Simulation summary

| Formula | Symmetry | Functional | Remark | Formation energy referenced to the Cmmm phases of Pb4SeTe3 and Pb4SeS3 [meV per atom] |
|---|---|---|---|---|
| orthorhombic ordered PbSe0.25Te0.5S0.25 | Cmmm | DFT (r2SCAN) | doubtful: the cell and its end members may not have kept one structure | 51.19 |